GB diffusion of Ag in the Σ5 (210)[001] symmetric tilt GB of fcc Rh by r2SCAN (remark: this method missed its lab check) => segregation energy from the energetically most favorable site in bulk rhodium (negative if exothermic) -0.81 eV